RhNiTi4 in P4/mmm
functional: PBEsol
formation energy: -0.46 eV per atom

Mg3CdZn2S6 in Cm
functional: HSE06
formation energy: -1.20 eV per atom

Cu7Cd in Fm-3m
functional: PET-OMAD-S (machine-learned potential)
formation energy: 0.06 eV per atom

Ta2Sr2O7 in C2/m
functional: SevenNet-0 (machine-learned potential)
formation energy: -3.04 eV per atom

WTeO6 in P4/mmm
functional: r2SCAN
formation energy: -1.57 eV per atom

In8CuBiNi2 in P422
functional: HSE06
formation energy: -0.04 eV per atom

V2Hf3C3N2 in I4/mmm
functional: N12
formation energy: -0.99 eV per atom

GaTa2Ge in P63/mmc
functional: PET-OMat-S (machine-learned potential)
formation energy: 0.10 eV per atom

La2Sc4P2S in Cm
functional: MACE-MPA-0 (machine-learned potential)
formation energy: -1.06 eV per atom

NbTaPbO6 in P-1, ordered, space group P-1, 67% unlike pairs
functional: r2SCAN
formation energy: -2.69 eV per atom

MoCo2Ti in I4/mmm
functional: PBEsol
formation energy: -0.13 eV per atom

Co4Ni in I4/mmm
functional: MS0
remark: doubtful: it includes the strain energy of another functional's geometry
formation energy: -0.18 eV per atom

Ni2Se3 in R-3m
functional: RPA@r2SCAN
formation energy: -0.24 eV per atom

CsGeSbCl6 in P312
functional: r2SCAN+D3(BJ)
remark: doubtful: it includes the strain energy of another functional's geometry
formation energy: -1.28 eV per atom

Sc3CrN4 in P2/c
functional: r2SCAN
formation energy: -1.86 eV per atom

MnCaBaO4 in I4mm
functional: vdW-DF
remark: doubtful: it includes the strain energy of another functional's geometry
formation energy: -2.75 eV per atom